First-principles data

Task: estimate the r2SCAN+rVV10+SOC result for antimony-site arsenic (site 1 of 3) in Ga7P4Sb3 (space group Cm) (1 out of 9) (remark: doubtful: it includes the strain energy of another functional's geometry).
Answer: energy of substitution -0.77 eV

Q: What does r2SCAN give for a neutral silver-on-palladium antisite defect in PdAg3 (space group Pmmn) (32-atom supercell)?
A: The DOS near EF (about ±0.4 eV) is 0.258 states/eV per atom.

Task: estimate the HSE06 result for the (110) facet of Tl4ZrTe4 (space group C2/m) (4.0 Å thick film).
Answer: ⟨dNN⟩ 2.962 angstrom, extent of the slab's atomic coordinates along the surface normal 3.824 angstrom and shortest interatomic distance 2.818 angstrom

Q: What does HSE06 give for ordered Hf2.5Ti0.5Rh2 (space group P4/mmm)?
A: The theoretical band gap is 0.00 eV.

Q: What does AM05 give for InAlN2 (space group Pna21) (remark: doubtful: it includes the strain energy of another functional's geometry)?
A: The ΔHf is -0.78 eV atom⁻¹.

Task: estimate the HSE06 result for the (100) facet of KLi2Sb (space group Pmmn) (14.2 Å thick film).
Answer: theoretical direct gap Eg,dir 1.728 eV

Q: What does HSE06 give for As substituting for P in Pa3P4 (space group I-43d) (1 in 16)?
A: The energy of substitution is 0.43 eV.

Q: What does LDA give for Sb substituting for Zn (site 2 of 2) in 4H-ZnS (space group P63mc) (6.25% Sb)?
A: The cell spin magnetic moment is 0.936 μ_B and the maximum atom-resolved spin moment is 0.213 μ_B.

Q: What does PBEsol give for calcium-site iridium (site 1 of 2) in Ca3V2O8 (space group C2/m) (1 out of 12)?
A: The cell spin magnetic moment is 1 μ_B and the maximum atom-resolved spin moment is 0.218 μ_B.

Q: What does BEEF-vdW give for Hf5CN4 (space group C2/m) (remark: doubtful: it includes the strain energy of another functional's geometry)?
A: The ΔHf is -1.58 eV atom⁻¹.

Task: estimate the r2SCAN result for the (110) surface of VFeGa (space group I4mm) (18.1 Å film).
Answer: work function 4.73 eV

Q: What does HSE06 give for a thin film exposing the (11-20) face of LaScSe2 (~12 Å thick, indexed on the ordered crystal's axes)?
A: The DOS near EF (about ±0.2 eV) is 0.390 states/eV per atom.

Q: What does optB88-vdW give for a neutral missing scandium atom (8-fold site) in MgSc4PtCu2 (space group R-3m) (32-atom supercell)?
A: The DOS near EF (about ±0.4 eV) is 0.838 states/eV per atom.

Task: estimate the SevenNet-0 (machine-learned potential) result for CdSnAsP (space group I212121).
Answer: ΔHf -0.13 eV atom⁻¹

Task: estimate the PBEsol result for orthorhombic perovskite CaIrO3.
Answer: DOS near EF (about ±0.4 eV) 0.580 states/eV per atom

Task: estimate the PBEsol+DMFT result for Nb3V4Sn2 (space group P-3m1).
Answer: largest persistent d-electron local moment in the paramagnet 0.545 μ_B and largest unscreened (instantaneous) d-shell local moment 2.028 μ_B